r²SCAN gives Sc3SiSe2 in P-3m1 a calculated density of 4.30 g/cm³, an energy relative to the most stable decomposition products of 48 meV per atom, a cohesive energy of 5.13 eV per atom and a N(EF) of 0.35 per eV per atom. r²SCAN gives ScTi3B6 in Amm2 a calculated density of 4.30 g/cm³, an energy relative to the most stable decomposition products of 63 meV per atom, a cohesive energy of 6.46 eV per atom and a N(EF) of 0.33 per eV per atom.